Computed values

Q: What does PBEsol + Boltzmann transport with a constant mean free path give for Bi2Te3-type indium(III) telluride (after r2SCAN structural relaxation) (remark: the same calculation in r2SCAN missed its lab check; without dispersion, so weakly bound layers or chains may lie too far apart; so anisotropic that a polycrystal's value can lie far from the mean)?
A: The ordinary weak-field Hall coefficient at 295 K (negative if electron-like) (field along a) is -3.26 ×10⁻¹⁰ m³/C, the ordinary weak-field Hall coefficient at 295 K (negative if electron-like) (field along c) is -10.6 ×10⁻¹⁰ m³/C and the ordinary weak-field Hall coefficient at 295 K (negative if electron-like) (averaged over directions) is -5.71 ×10⁻¹⁰ m³/C.

Task: estimate the LAK + Boltzmann transport with a constant mean free path result for BaPd5 (space group P6/mmm) (after r2SCAN structural relaxation) (remark: the same calculation in r2SCAN missed its lab check; a component's sign depends on the scattering that is assumed).
Answer: ordinary weak-field Hall coefficient at 295 K (negative if electron-like) (field along a) 0.573 ×10⁻¹⁰ m³/C, ordinary weak-field Hall coefficient at 295 K (negative if electron-like) (field along c) 3.28 ×10⁻¹⁰ m³/C and ordinary weak-field Hall coefficient at 295 K (negative if electron-like) (averaged over directions) 1.48 ×10⁻¹⁰ m³/C

Task: estimate the PBEsol + Boltzmann transport with a constant mean free path result for niobium tin carbide MAX phase (after r2SCAN structural relaxation) (remark: the same calculation in r2SCAN missed its lab check; a component's sign depends on the scattering that is assumed).
Answer: ordinary weak-field Hall coefficient at 295 K (negative if electron-like) (field along a) -3.08 ×10⁻¹⁰ m³/C, ordinary weak-field Hall coefficient at 295 K (negative if electron-like) (field along c) 0.703 ×10⁻¹⁰ m³/C and ordinary weak-field Hall coefficient at 295 K (negative if electron-like) (averaged over directions) -1.82 ×10⁻¹⁰ m³/C

Task: estimate the r²SCAN + Boltzmann transport with a constant relaxation time result for SrSn (space group Cmcm) (r²SCAN meta-GGA geometry, axes labelled b, a, c from longest to shortest) (remark: this method missed its lab check on Hall coefficients for a constant mean free path; the mean Hall coefficient's sign depends on the scattering that is assumed; so anisotropic that a polycrystal's value can lie far from the mean).
Answer: ordinary weak-field Hall coefficient at 295 K (negative if electron-like) (field along a) -9.23 ×10⁻¹⁰ m³/C, ordinary weak-field Hall coefficient at 295 K (negative if electron-like) (field along b) 14.4 ×10⁻¹⁰ m³/C, ordinary weak-field Hall coefficient at 295 K (negative if electron-like) (field along c) 2.14 ×10⁻¹⁰ m³/C and ordinary weak-field Hall coefficient at 295 K (negative if electron-like) (averaged over directions) 2.44 ×10⁻¹⁰ m³/C

Q: What does r²SCAN + SOC + Boltzmann transport with a constant relaxation time give for zirconium tin carbide MAX phase (space group P6_3/mmc) (after r2SCAN structural relaxation) (remark: the same calculation in r2SCAN missed its lab check on Hall coefficients for a constant mean free path; a component's sign depends on the scattering that is assumed)?
A: The ordinary weak-field Hall coefficient at 295 K (negative if electron-like) (field along a) is -4.17 ×10⁻¹⁰ m³/C, the ordinary weak-field Hall coefficient at 295 K (negative if electron-like) (field along c) is -1.09 ×10⁻¹⁰ m³/C and the ordinary weak-field Hall coefficient at 295 K (negative if electron-like) (averaged over directions) is -3.14 ×10⁻¹⁰ m³/C.

Task: estimate the LAK + Boltzmann transport with a constant relaxation time result for YCu2Si2 (space group I4/mmm) (r2SCAN structure) (remark: the same calculation in r2SCAN missed its lab check on Hall coefficients for a constant mean free path).
Answer: ordinary weak-field Hall coefficient at 295 K (negative if electron-like) (field along a) 1.68 ×10⁻¹⁰ m³/C, ordinary weak-field Hall coefficient at 295 K (negative if electron-like) (field along c) 0.677 ×10⁻¹⁰ m³/C and ordinary weak-field Hall coefficient at 295 K (negative if electron-like) (averaged over directions) 1.35 ×10⁻¹⁰ m³/C

Q: What does r²SCAN + Boltzmann transport with a constant relaxation time give for PdTe2 (space group P-3m1) (r2SCAN structure) (remark: this method missed its lab check on Hall coefficients for a constant mean free path; without dispersion, so weakly bound layers or chains may lie too far apart)?
A: The ordinary weak-field Hall coefficient at 295 K (negative if electron-like) (field along a) is -2.92 ×10⁻¹⁰ m³/C, the ordinary weak-field Hall coefficient at 295 K (negative if electron-like) (field along c) is -3.24 ×10⁻¹⁰ m³/C and the ordinary weak-field Hall coefficient at 295 K (negative if electron-like) (averaged over directions) is -3.02 ×10⁻¹⁰ m³/C.

Task: estimate the r²SCAN + SOC + Boltzmann transport with a constant relaxation time result for LaOsSi3 (space group I4mm) (after r2SCAN structural relaxation) (remark: the same calculation in r2SCAN missed its lab check on Hall coefficients for a constant mean free path).
Answer: ordinary weak-field Hall coefficient at 295 K (negative if electron-like) (field along a) 2.64 ×10⁻¹⁰ m³/C, ordinary weak-field Hall coefficient at 295 K (negative if electron-like) (field along c) 2.08 ×10⁻¹⁰ m³/C and ordinary weak-field Hall coefficient at 295 K (negative if electron-like) (averaged over directions) 2.46 ×10⁻¹⁰ m³/C

Q: What does r²SCAN + Boltzmann transport with a constant relaxation time give for BiPtTe (space group P2_13) (after r2SCAN structural relaxation) (remark: this method missed its lab check on Hall coefficients for a constant mean free path; without dispersion, so weakly bound layers or chains may lie too far apart; the mean Hall coefficient's sign depends on the scattering that is assumed)?
A: The ordinary weak-field Hall coefficient at 295 K (negative if electron-like) is -2.42 ×10⁻¹⁰ m³/C.

Task: estimate the LAK + Boltzmann transport with a constant mean free path result for SrRh2P2 (space group I4/mmm) (after r2SCAN structural relaxation) (remark: the same calculation in r2SCAN missed its lab check; the mean Hall coefficient's sign depends on the scattering that is assumed).
Answer: ordinary weak-field Hall coefficient at 295 K (negative if electron-like) (field along a) -0.835 ×10⁻¹⁰ m³/C, ordinary weak-field Hall coefficient at 295 K (negative if electron-like) (field along c) -1.70 ×10⁻¹⁰ m³/C and ordinary weak-field Hall coefficient at 295 K (negative if electron-like) (averaged over directions) -1.12 ×10⁻¹⁰ m³/C

Task: estimate the PBEsol + Boltzmann transport with a constant mean free path result for michenerite (BiPdTe) (after r2SCAN structural relaxation) (remark: the same calculation in r2SCAN missed its lab check; without dispersion, so weakly bound layers or chains may lie too far apart; the mean Hall coefficient's sign depends on the scattering that is assumed).
Answer: ordinary weak-field Hall coefficient at 295 K (negative if electron-like) 1.14 ×10⁻¹⁰ m³/C

Q: What does HSE06 + Boltzmann transport with a constant relaxation time give for NiPdGe (space group P4/nmm) (after r2SCAN structural relaxation) (remark: the same calculation in r2SCAN missed its lab check on Hall coefficients for a constant mean free path; the mean Hall coefficient's sign depends on the scattering that is assumed)?
A: The ordinary weak-field Hall coefficient at 295 K (negative if electron-like) (field along a) is -2.04 ×10⁻¹⁰ m³/C, the ordinary weak-field Hall coefficient at 295 K (negative if electron-like) (field along c) is -0.261 ×10⁻¹⁰ m³/C and the ordinary weak-field Hall coefficient at 295 K (negative if electron-like) (averaged over directions) is -1.45 ×10⁻¹⁰ m³/C.

Task: estimate the HSE06 + Boltzmann transport with a constant mean free path result for Li2Pd3B (space group P4332) (r2SCAN structure) (remark: the same calculation in r2SCAN missed its lab check).
Answer: ordinary weak-field Hall coefficient at 295 K (negative if electron-like) -7.08 ×10⁻¹⁰ m³/C

Q: What does HSE06 + Boltzmann transport with a constant mean free path give for Heusler YAu2In (after r2SCAN structural relaxation) (remark: the same calculation in r2SCAN missed its lab check; the mean Hall coefficient's sign depends on the scattering that is assumed)?
A: The ordinary weak-field Hall coefficient at 295 K (negative if electron-like) is 1.37 ×10⁻¹⁰ m³/C.

Q: What does LAK + Boltzmann transport with a constant mean free path give for LaRhSi3 (space group I4mm) (after r2SCAN structural relaxation) (remark: the same calculation in r2SCAN missed its lab check)?
A: The ordinary weak-field Hall coefficient at 295 K (negative if electron-like) (field along a) is 0.417 ×10⁻¹⁰ m³/C, the ordinary weak-field Hall coefficient at 295 K (negative if electron-like) (field along c) is 2.24 ×10⁻¹⁰ m³/C and the ordinary weak-field Hall coefficient at 295 K (negative if electron-like) (averaged over directions) is 1.02 ×10⁻¹⁰ m³/C.

Task: estimate the r²SCAN + Boltzmann transport with a constant mean free path result for CoIn3 (space group P4_2/mnm) (after r2SCAN structural relaxation) (remark: this method missed its lab check; the mean Hall coefficient's sign depends on the scattering that is assumed; the bands' parts of the mean Hall coefficient nearly cancel, so unequal scattering could change even its sign).
Answer: ordinary weak-field Hall coefficient at 295 K (negative if electron-like) (field along a) 6.73 ×10⁻¹⁰ m³/C, ordinary weak-field Hall coefficient at 295 K (negative if electron-like) (field along c) -11.5 ×10⁻¹⁰ m³/C and ordinary weak-field Hall coefficient at 295 K (negative if electron-like) (averaged over directions) 0.635 ×10⁻¹⁰ m³/C

Q: What does r²SCAN + Boltzmann transport with a constant mean free path give for ScAuSi (space group P-6m2) (after r2SCAN structural relaxation) (remark: this method missed its lab check; a component's sign depends on the scattering that is assumed; the bands' parts of the mean Hall coefficient nearly cancel, so unequal scattering could change even its sign)?
A: The ordinary weak-field Hall coefficient at 295 K (negative if electron-like) (field along a) is -29.8 ×10⁻¹⁰ m³/C, the ordinary weak-field Hall coefficient at 295 K (negative if electron-like) (field along c) is 64.6 ×10⁻¹⁰ m³/C and the ordinary weak-field Hall coefficient at 295 K (negative if electron-like) (averaged over directions) is 1.66 ×10⁻¹⁰ m³/C.

Task: estimate the r²SCAN + SOC + Boltzmann transport with a constant relaxation time result for CaZnGe (space group P6_3/mmc) (after r2SCAN structural relaxation) (remark: the same calculation in r2SCAN missed its lab check on Hall coefficients for a constant mean free path; the mean Hall coefficient's sign depends on the scattering that is assumed).
Answer: ordinary weak-field Hall coefficient at 295 K (negative if electron-like) (field along a) 65.3 ×10⁻¹⁰ m³/C, ordinary weak-field Hall coefficient at 295 K (negative if electron-like) (field along c) 362 ×10⁻¹⁰ m³/C and ordinary weak-field Hall coefficient at 295 K (negative if electron-like) (averaged over directions) 164 ×10⁻¹⁰ m³/C

Task: estimate the r²SCAN + SOC + Boltzmann transport with a constant mean free path result for HfGa2 (space group I4_1/amd) (after r2SCAN structural relaxation) (remark: the same calculation in r2SCAN missed its lab check; a component's sign depends on the scattering that is assumed).
Answer: ordinary weak-field Hall coefficient at 295 K (negative if electron-like) (field along a) 0.473 ×10⁻¹⁰ m³/C, ordinary weak-field Hall coefficient at 295 K (negative if electron-like) (field along c) -0.202 ×10⁻¹⁰ m³/C and ordinary weak-field Hall coefficient at 295 K (negative if electron-like) (averaged over directions) 0.248 ×10⁻¹⁰ m³/C

Task: estimate the LAK + Boltzmann transport with a constant mean free path result for HfCu2P2 (space group P-3m1) (after r2SCAN structural relaxation) (remark: the same calculation in r2SCAN missed its lab check; the mean Hall coefficient's sign depends on the scattering that is assumed).
Answer: ordinary weak-field Hall coefficient at 295 K (negative if electron-like) (field along a) -10.5 ×10⁻¹⁰ m³/C, ordinary weak-field Hall coefficient at 295 K (negative if electron-like) (field along c) 11.4 ×10⁻¹⁰ m³/C and ordinary weak-field Hall coefficient at 295 K (negative if electron-like) (averaged over directions) -3.16 ×10⁻¹⁰ m³/C

Q: What does HSE06 + Boltzmann transport with a constant mean free path give for B2 LuAu (after r2SCAN structural relaxation) (remark: the same calculation in r2SCAN missed its lab check)?
A: The ordinary weak-field Hall coefficient at 295 K (negative if electron-like) is 0.710 ×10⁻¹⁰ m³/C.

Q: What does PBEsol + Boltzmann transport with a constant relaxation time give for Sc2Os5B4 (space group Pbam) (r²SCAN meta-GGA geometry, axes labelled b, a, c from longest to shortest) (remark: the same calculation in r2SCAN missed its lab check on Hall coefficients for a constant mean free path; so anisotropic that a polycrystal's value can lie far from the mean)?
A: The ordinary weak-field Hall coefficient at 295 K (negative if electron-like) (field along a) is 2.30 ×10⁻¹⁰ m³/C, the ordinary weak-field Hall coefficient at 295 K (negative if electron-like) (field along b) is -26.8 ×10⁻¹⁰ m³/C, the ordinary weak-field Hall coefficient at 295 K (negative if electron-like) (field along c) is -11.8 ×10⁻¹⁰ m³/C and the ordinary weak-field Hall coefficient at 295 K (negative if electron-like) (averaged over directions) is -12.1 ×10⁻¹⁰ m³/C.

Q: What does HSE06 + Boltzmann transport with a constant mean free path give for C15 Al2Lu (after r2SCAN structural relaxation) (remark: the same calculation in r2SCAN missed its lab check)?
A: The ordinary weak-field Hall coefficient at 295 K (negative if electron-like) is 3.02 ×10⁻¹⁰ m³/C.

Q: What does LAK + Boltzmann transport with a constant relaxation time give for Mg3Ru2 (space group P4_132) (after r2SCAN structural relaxation) (remark: the same calculation in r2SCAN missed its lab check on Hall coefficients for a constant mean free path; the mean Hall coefficient's sign depends on the scattering that is assumed)?
A: The ordinary weak-field Hall coefficient at 295 K (negative if electron-like) is -1.28 ×10⁻¹⁰ m³/C.

Task: estimate the LAK + Boltzmann transport with a constant relaxation time result for NaTl (space group Cmcm) (r2SCAN structure, axes c < b < a) (remark: the same calculation in r2SCAN missed its lab check on Hall coefficients for a constant mean free path; a component's sign depends on the scattering that is assumed; so anisotropic that a polycrystal's value can lie far from the mean).
Answer: ordinary weak-field Hall coefficient at 295 K (negative if electron-like) (field along a) -1.75 ×10⁻¹⁰ m³/C, ordinary weak-field Hall coefficient at 295 K (negative if electron-like) (field along b) -5.31 ×10⁻¹⁰ m³/C, ordinary weak-field Hall coefficient at 295 K (negative if electron-like) (field along c) -0.606 ×10⁻¹⁰ m³/C and ordinary weak-field Hall coefficient at 295 K (negative if electron-like) (averaged over directions) -2.56 ×10⁻¹⁰ m³/C

Q: What does r²SCAN + SOC + Boltzmann transport with a constant relaxation time give for Y2ReC2 (space group Pnma) (r2SCAN-relaxed structure, b < a < c) (remark: the same calculation in r2SCAN missed its lab check on Hall coefficients for a constant mean free path; the mean Hall coefficient's sign depends on the scattering that is assumed)?
A: The ordinary weak-field Hall coefficient at 295 K (negative if electron-like) (field along a) is -3.83 ×10⁻¹⁰ m³/C, the ordinary weak-field Hall coefficient at 295 K (negative if electron-like) (field along b) is 14.6 ×10⁻¹⁰ m³/C, the ordinary weak-field Hall coefficient at 295 K (negative if electron-like) (field along c) is -8.17 ×10⁻¹⁰ m³/C and the ordinary weak-field Hall coefficient at 295 K (negative if electron-like) (averaged over directions) is 0.861 ×10⁻¹⁰ m³/C.

Task: estimate the LAK + Boltzmann transport with a constant mean free path result for SrCu (space group P6_3/mmc) (after r2SCAN structural relaxation) (remark: the same calculation in r2SCAN missed its lab check; without dispersion, so weakly bound layers or chains may lie too far apart).
Answer: ordinary weak-field Hall coefficient at 295 K (negative if electron-like) (field along a) -4.53 ×10⁻¹⁰ m³/C, ordinary weak-field Hall coefficient at 295 K (negative if electron-like) (field along c) 4.09 ×10⁻¹⁰ m³/C and ordinary weak-field Hall coefficient at 295 K (negative if electron-like) (averaged over directions) -1.66 ×10⁻¹⁰ m³/C

Q: What does PBEsol + Boltzmann transport with a constant relaxation time give for KAu5 (space group P6/mmm) (r2SCAN structure) (remark: the same calculation in r2SCAN missed its lab check on Hall coefficients for a constant mean free path)?
A: The ordinary weak-field Hall coefficient at 295 K (negative if electron-like) (field along a) is -0.328 ×10⁻¹⁰ m³/C, the ordinary weak-field Hall coefficient at 295 K (negative if electron-like) (field along c) is -2.98 ×10⁻¹⁰ m³/C and the ordinary weak-field Hall coefficient at 295 K (negative if electron-like) (averaged over directions) is -1.21 ×10⁻¹⁰ m³/C.

Q: What does LAK + Boltzmann transport with a constant mean free path give for Hg (space group Im-3m) (r2SCAN structure) (remark: the same calculation in r2SCAN missed its lab check; the lattice has imaginary phonons at 295 K in one or more functionals)?
A: The ordinary weak-field Hall coefficient at 295 K (negative if electron-like) is -10.2 ×10⁻¹⁰ m³/C.

Q: What does PBEsol + Boltzmann transport with a constant relaxation time give for MgAlSi (space group Pnma) (r2SCAN-relaxed structure, b < a < c) (remark: the same calculation in r2SCAN missed its lab check on Hall coefficients for a constant mean free path; a component's sign depends on the scattering that is assumed; so anisotropic that a polycrystal's value can lie far from the mean)?
A: The ordinary weak-field Hall coefficient at 295 K (negative if electron-like) (field along a) is -0.251 ×10⁻¹⁰ m³/C, the ordinary weak-field Hall coefficient at 295 K (negative if electron-like) (field along b) is -0.829 ×10⁻¹⁰ m³/C, the ordinary weak-field Hall coefficient at 295 K (negative if electron-like) (field along c) is -0.389 ×10⁻¹⁰ m³/C and the ordinary weak-field Hall coefficient at 295 K (negative if electron-like) (averaged over directions) is -0.490 ×10⁻¹⁰ m³/C.

Task: estimate the LAK + Boltzmann transport with a constant mean free path result for TaPd2 (space group Immm) (r2SCAN-optimized geometry with lattice parameters a < b < c) (remark: the same calculation in r2SCAN missed its lab check; the mean Hall coefficient's sign depends on the scattering that is assumed; so anisotropic that a polycrystal's value can lie far from the mean).
Answer: ordinary weak-field Hall coefficient at 295 K (negative if electron-like) (field along a) -0.399 ×10⁻¹⁰ m³/C, ordinary weak-field Hall coefficient at 295 K (negative if electron-like) (field along b) -2.00 ×10⁻¹⁰ m³/C, ordinary weak-field Hall coefficient at 295 K (negative if electron-like) (field along c) 0.390 ×10⁻¹⁰ m³/C and ordinary weak-field Hall coefficient at 295 K (negative if electron-like) (averaged over directions) -0.672 ×10⁻¹⁰ m³/C

Q: What does r²SCAN + Boltzmann transport with a constant mean free path give for LaAuSb2 (space group P4/nmm) (r2SCAN structure) (remark: this method missed its lab check; without dispersion, so weakly bound layers or chains may lie too far apart; the mean Hall coefficient's sign depends on the scattering that is assumed; the bands' parts of the mean Hall coefficient nearly cancel, so unequal scattering could change even its sign; so anisotropic that a polycrystal's value can lie far from the mean)?
A: The ordinary weak-field Hall coefficient at 295 K (negative if electron-like) (field along a) is 1.60 ×10⁻¹⁰ m³/C, the ordinary weak-field Hall coefficient at 295 K (negative if electron-like) (field along c) is 3.49 ×10⁻¹⁰ m³/C and the ordinary weak-field Hall coefficient at 295 K (negative if electron-like) (averaged over directions) is 2.23 ×10⁻¹⁰ m³/C.